At the PBEsol + transition-state theory with r2SCAN vibrations level, the Al vacancy defect on the Os2Al3-type Ru2Al3(112) surface terminated by both Al and Ru atoms (ideal cut, lowest-energy termination) (remark: the same calculation in r2SCAN missed its lab check on pure metals' adatoms; this ideal face wouldn't be stable in equilibrium; uses lower magnetic states in which it wasn't relaxed) shows a log10 of the surface-defect hopping diffusivity in cm²/s at 300 °C, parallel to [-110] of -9.8, a lg(δD) for surface mass transport parallel to [-110], δD in cm³/s, T = 100 °C, stoichiometric crystal of -38.8, a lg(δD) for surface mass transport parallel to [-110], δD in cm³/s, T = 300 °C, stoichiometric crystal of -28.8 and a lg(δD) for surface mass transport parallel to [-110], δD in cm³/s, T = 400 °C, stoichiometric crystal of -26.0.